C (Fd-3m), interstitial C, charge +1, D2 but nearly D2d symmetry, local vibrational mode: the 2nd highest of 2; PBEsol at r2SCAN's lattice; harmonic wavenumber ν̃ 1514 cm^-1
F transport along the coincidence interface of Cu(111) with TaN(0001) of WC type, N-terminated, domain-matched at 4:3 surface unit cells, 30° twist, TaN carrying strains of -0.6% and -0.6%; r2SCAN meta-GGA (remark: this method missed its lab check; an idealized interface); diffusion activation energy along [1̄01], including any defect formation 0.81 eV; diffusion activation energy along [12̄1], including any defect formation 0.81 eV
the reaction Ru(CH2CHCHCH2)(PhEt)* → Ru(cyclo[C(CH2CH2)CHCHCHCHCH])(CH2CHCHCH2)* + H* on Ru(10-15) precovered with 5.9 O per nm², 1.69 nm² cell, PhEt: ethylbenzene; rev-vdW-DF2 (remark: the layer rearranges into a higher form than its reference, and a lower one may exist; the search may have missed a lower arrangement of the layer); TS C···H distance (bond cleavage) 1.57 Å; imaginary frequency of the transition state (magnitude, rigid slab) 905 cm^-1; Bader charge on the adsorbate in the transition state (net) -0.12 e; ΔE_ZPE‡ for the forward reaction -0.08 eV
an O vacancy with added SH near the interface of amorphous SiO2 on amorphous InGaZnO4, 0.8 Å into the amorphous InGaZnO4 from interface 1; TASK (remark: one site in one model; a metastable level in HSE06; the glass itself may hold the carrier; the passivant doesn't stay bonded at the defect; includes a wider rearrangement of the stack; an unsure charge correction; the same calculation in HSE06 missed its lab check); thermodynamic charge-state transition energy (+5/+4) measured from the valence band top of amorphous InGaZnO₄ 1.96 eV; thermodynamic charge-state transition energy (+4/+3) measured from the valence band top of amorphous InGaZnO₄ 0.43 eV
O interstitial in the interfacial region of Al₂O₃ on Ga-terminated (001) GaAs, 1.0 Å into the amorphous Al2O3 from interface 2, the lower cation-terminated (001) face of GaAs against Al2O3, bonded to 1 Al + 2 Ga at charge +2, bonded to 1 Al + 2 Ga at charge -2; HSE06 hybrid DFT (remark: one site in one model; includes a wider rearrangement of the stack; the defect moves or rebonds away from this site; not converged with the cell's size; its depth differs with its charge; this method missed its lab check); (+2/0) charge transition level above the VBM of GaAs 0.09 eV; E_C − E_t (+2/0, GaAs) 1.16 eV; thermodynamic charge-state transition energy (+2/0) measured from the valence band top of amorphous Al₂O₃ 2.85 eV; separation between the amorphous Al₂O₃ conduction-band edge and the +2/0 trap level, E_C − E_t 2.59 eV
(101)-oriented alpha-cristobalite SiO₂ with 4.9 Q3 Si-OH surface sites per nm², band of the bend of OH bonded to Hf and Si (mixed with the Hf-O stretch of OH bonded to Hf; the lower in wavenumber of 2 such; one mode per cell) at the reacting site after the step O-Hf(C5H5)(OH)2* + H2O → O-Hf(OH)3* + CpH (earlier: HfCp(NMe2)3 binds at O-H and loses NMe2 as HNMe2, then H2O replaces the grafted group's NMe2 with OH, releasing HNMe2 (twice)), A_cell = 1.6 nm²; rev-vdW-DF2 (remark: such values missed their lab check in r2SCAN+rVV10; the product may have lower forms; less sure, as it couples to atoms that were held); band position (harmonic approximation) 591 cm^-1
gaseous GaMe(NEt2), name: (diethylamido)(methyl)gallium; G0W0@ωB97X-D3(BJ)//ωB97X-D3(BJ) (remark: not checked against measurements); vertical ionization energy from occupied level 7 (counted from the HOMO, degenerate levels as one) 12.9 eV; vertical ionization energy from occupied level 8 (counted from the HOMO, degenerate levels as one) 13.4 eV; vertical ionization energy from occupied level 9 (counted from the HOMO, degenerate levels as one) 13.9 eV; vertical ionization energy from occupied level 10 (counted from the HOMO, degenerate levels as one) 14.3 eV; vertical ionization energy from occupied level 11 (counted from the HOMO, degenerate levels as one) 15.4 eV; vertical ionization energy from occupied level 12 (counted from the HOMO, degenerate levels as one) 15.8 eV
Si₂CN₄ (silicon carbodiimide nitride) (Aea2), Ta on the Si site; DD-RSH-CAM; r_min(Ta–N), charge state q = -3 2.02 Å; Ta dopant offset from the lattice site at q = -3 0.36 Å; r_min(Ta–N), charge state q = -4 1.84 Å; Ta dopant offset from the lattice site at q = -4 0.57 Å
amorphous Ga-Zn oxide (Ga:Zn = 1:2), Zn atom (bonded to 4 O; 3.44 Å from the defect) at an O vacancy with one H 2.6 Å away (charge -1; as H on metal; the missing O was bonded to 4 Zn; the metals nearest to the vacant site are Zn at 1.5 Å, Zn at 1.6 Å, Zn at 1.8 Å, Zn at 2.1 Å and Zn at 3.5 Å); r2SCAN meta-GGA (remark: such values missed their lab check; a learned potential made the glass; metals trap two of the electrons, and in HSE06 such forms are almost never as stable as charge +1); nuclear quadrupole coupling constant C_Q of ⁶⁷Zn -23.8 MHz; η (EFG) 0.54
(110) face of bare tantalum, ordered monolayer of the carboxylic acid C7HF5O2 (R-COOH → RCOO* + ½ H2, R = pentafluorophenyl), 4.35 molecules/nm², 2 per cell; r2SCAN+rVV10 on rev-vdW-DF2 geometries (remark: not checked against measurements; a carboxylate has bent over, and binds through its carbon too); average reaction energy per adsorbate (uncoated surface and gas as reference, negative = favourable) -4.22 eV
out-diffusion of fluorine at the (111) face of copper, 5.9 F/nm² adlayer (3/cell), weakest-bound atom, 2.15–4.3 Å deep → subsurface ≤ 2.15 Å deep, most stable site of each range, rest on the surface; RPBE on rescaled rev-vdW-DF2 geometries (remark: not checked against measurements; a host atom moved far off its site; metastable, as a structure with a displaced host atom lies lower; a lower minimum on the inner side makes the barrier from there higher; the saddle leads to a state with a displaced host atom; not the effective barrier, as the route passes a lower minimum that would trap the atom); energy of the saddle point relative to the starting site, without zero-point energy 0.00 eV
gaseous isoprene, name: 2-methyl-1,3-butadiene; G0W0@ωB97X-D3(BJ)//ωB97X-D3(BJ); vertical ionization energy from occupied level 7 (counted from the HOMO, degenerate levels as one) 14.7 eV; vertical ionization energy from occupied level 8 (counted from the HOMO, degenerate levels as one) 15.7 eV; vertical ionization energy from occupied level 9 (counted from the HOMO, degenerate levels as one) 16.2 eV; vertical ionization energy from occupied level 10 (counted from the HOMO, degenerate levels as one) 17.7 eV; vertical ionization energy from occupied level 11 (counted from the HOMO, degenerate levels as one) 19.8 eV
O₃ on fluorinated hex-La₂O₃(0001), 15.0 F per nm², coverage 0.83 × 10¹⁴ cm⁻², molecular state; RPBE-D3//r2SCAN+rVV10 (remark: not checked against measurements; one of several forms of this termination; the surface is metastable, as it has a lower form; a bond of the surface opens); adsorption energy, negative when adsorption is favourable 0.00 eV
BiSbTe₃ (P2/m), Mg at an interstitial site, ordered alloy, at the chemical-potential limit that minimizes the defect formation energy, μ_Mg = -1.83 eV referenced to the element; r2SCAN+rVV10 with HSE06 band edges (remark: an unsure finite-size correction; a lower state may be missing; not checked against measurements); charge-state +2 formation energy (E_F at the VB maximum) 0.31 eV; formation energy ΔE_f with the Fermi level at the center of the bandgap 0.91 eV
unbroken Ge-O bond near the Al₂O₃-on-Ge(001) interface, 0.1 Å into the amorphous Al2O3 from interface 1, the upper (001) face of Ge against Al2O3, total charge 0, reaction: Ge-O + H2 → Ge-H + H-O; RPBE + transition-state theory with a kT/h prefactor (remark: one path at one site in one model; not checked against measurements); log₁₀ of the forward reaction rate (s⁻¹) including zero-point energy at 125 °C -0.1; log₁₀ of the forward reaction rate (s⁻¹) including zero-point energy at 400 °C 5.5; log10 of the ZPE-corrected reverse rate constant in s⁻¹ at 125 °C 8.4; log10 of the ZPE-corrected reverse rate constant in s⁻¹ at 400 °C 10.5
4H-silicon carbide, Mo on the Si site, 4H polytype, charge -1, spin 3/2, on the quasi-cubic site of Si, about Cs symmetry, nucleus: Si with 4 C at 1.85 to 1.91 Å, 3.06 Å from the atom with the most spin, mean of 3 alike; PBEsol on HSE06 geometries; local spin population from Voronoi analysis 0.023 electrons
Bi₃SbTe₆ (R3̄m), F on the Te site, ordered-alloy cell, site 3a, Bi coordination number 6, mean distance to these Bi atoms 3.26 Å, with elemental reference states as the atomic chemical potentials; r2SCAN+rVV10 with HSE06 band edges (remark: not checked against measurements); formation energy ΔE_f with the Fermi level at the center of the bandgap -1.96 eV; ground-state defect charge for E_F − E_V = E_g/2 1 e
[Zr(C₃H₇NO₂)(OH)₄(H₂O)] species in an aqueous medium, octahedral, singlet, ligand bound by 1 carboxyl O, protonated at amine N; ligand, in any protonation state: β-alaninate; B3LYP-D4/C-PCM with 12 explicit outer waters; avg. d(Zr–O_carboxyl) 2.179 Å; Zr–O(H) bond length (avg.) 2.063 Å; mean Zr–O(water) bond distance 2.317 Å; number of hydrogen bonds donated to outer-sphere water molecules 5; number of H-bonds accepted from outer-shell waters 7
MgO (magnesium oxide), Ga on the Mg site, N↑ − N↓ equivalent to 1 μB at q = 0 and 0 μB at q = -1; r2SCAN meta-GGA (remark: one charge is never the lowest (negative U); such values missed their lab check); full width at half maximum of the emission band at 0 K for hole capture at charge -1 0.74 eV
Ca-doped wurtzite ZnO with Ca on 25% of cation sites, (0001) film, equibiaxial strain -1%, one SQS realization (Zn₃₆Ca₁₂O₄₈), lowest unconstrained path found for polarization switching in 48 f.u.; r2SCAN+rVV10; cell volume per cation at the saddle point 26.04 Å^3; c/a ratio at the saddle point 1.618; computed band-gap energy (at the transition state) 1.86 eV
MoO₂Cl₂/Si₂Cl₆/H₂ thermal ALD of MoSi₂ on Si-terminated hexagonal MoSi₂(101̄1), doses: 10 Pa for 2 s then 100 Pa for 10 s then 100 Pa for 10 s, with 5 s purges; a mean-field microkinetic model on rev-vdW-DF2 (worse than guessing on published processes) (remark: this model missed its lab check; some by-products' volatility is assumed; saturation is unsure, as dense layers rebuild the surface; no growth of MoSi2, with solid SiO2 favoured; that may be false, as this functional puts deposition too far uphill); net GPC (Mo, 400 °C) 0.00 atoms/nm²; net GPC (Si, 400 °C) 0.00 atoms/nm²
amorphous Ga-Zn oxide (Ga:Zn = 1:5), Zn atom (bonded to 4 O; 2.96 Å from the defect) at interstitial H (charge -1; as H on metal; nearest metals Zn at 1.7 Å, Zn at 1.8 Å, Zn at 2.9 Å, Zn at 3.0 Å and Ga at 3.1 Å); r2SCAN meta-GGA (remark: such values missed their lab check; a learned potential made the glass; usually not the lowest form at this charge); nuclear quadrupole coupling constant C_Q of ⁶⁷Zn 20.5 MHz; η (EFG) 0.33
first transition state for Ti-O bond cleavage by F⁻ in the TiO₂ cluster model Ti(OH)₃-OTi(OH)₃ in water, 6 further explicit waters, etchant at 1 mol/L, a path on which the metal first binds the new group; at this point: Ti-F forms; ωB97M-V/SMD//B3LYP-D4; Ti-O Wiberg bond order (bond to the leaving group) 1.06; q_IAO(central Ti) 1.48 e; IAO charge on the leaving O -0.77 e; WBI of the forming Ti–F bond 0.07
reaction ZrCpCl3* → ZrCpCl2* + Cl* on Al-terminated D023-ZrAl3(110); rev-vdW-DF2 (remark: this method missed its lab check); activation energy from the adsorbed reactant 0.10 eV; E_TS relative to the gas-phase reactant -1.54 eV